Computed values

H-terminated Si(001)-(2×1) under −1.5% biaxial strain, neutral Sb atom on Si's site, 2.29 nm² cell by r²SCAN+rVV10 (remark: a state is metallic, and so sensitive to the k-mesh) -> Hirshfeld charge of the Sb atom (in the top atomic layer) 0.23 e, Hirshfeld charge of the Sb atom (in the third atomic layer (between the dimer rows)) 0.15 e, Hirshfeld charge of the Sb atom (in the third atomic layer (under a dimer row)) 0.14 e, Hirshfeld charge of the Sb atom (in the fourth atomic layer (between the dimer rows)) 0.15 e, Hirshfeld charge of the Sb atom (in the fourth atomic layer (under a dimer row)) 0.14 e, Hirshfeld charge of the Sb atom (in the sixth atomic layer) 0.15 e